DFT results

## tantalum at a Σ7 (321)[-111] symmetrical tilt grain boundary in body-centered cubic molybdenum, solute in place of Mo, solute density per area 1.08 nm⁻²
LAK + Landauer transport results
remark: the same calculation in r2SCAN missed its lab check on pure metals' clean boundaries; may not be converged
specific resistance added to the clean boundary's: 0.039 fΩ m²
specific resistance: 0.841 fΩ m²
mean electron reflection probability: 49.1 %
Landauer conductance per area: 0.5836 ×10¹⁵ S/m²